When the intermediate in the aqueous cleavage of the Si-N bond of Si(NHSiH3)2(OH)-NHSiH3 (a cluster model of silicon nitride) by H2O2 (keeping its O-O bond) (3 further explicit waters, etchant at 1 mol/L, associative path; at this point: adduct) is calculated with ωB97M-V/SMD//B3LYP-D4, the Si-N Wiberg bond order (bond to the leaving group) is 0.41, the intrinsic atomic orbital charge on the central Si is 1.73 e and the intrinsic atomic orbital charge on the leaving N is -0.94 e.
We ran PBEsol ΔSCF on r2SCAN geometries on Ba on Hf's site next to W on Hf's site in monoclinic HfO2 (P21/c) (charge 0, atom: Ba with 8 O at 2.37 to 3.26 Å, part of the defect) (remark: such values missed their lab check, which had only other elements) and found that its core-level Ba 3d binding-energy shift (relative to Ba on Hf's site at charge -2) is 0.66 eV.
When a single Cl atom adsorbed on free-standing puckered GeSe monolayer is calculated with r2SCAN+rVV10, the most stable charge with Fermi level in mid gap is -1 e.
We ran HSE06 on r2SCAN+rVV10 geometries on polar orthorhombic (Pca21) Hf0.5Zr0.5O2 with Gd on 12.5% of the cation sites and compensating vacancies on 3.12% of the O sites ((111)-oriented film at 0% epitaxial strain, biaxial, one Hf14Zr14Gd4O62 special quasirandom structure, uniform switching through the t-phase) (remark: not checked against measurements; the tetragonal structure is distorted; the reversed state isn't stable) and found that its barrier to reach the tetragonal phase is 22.2 meV per formula unit.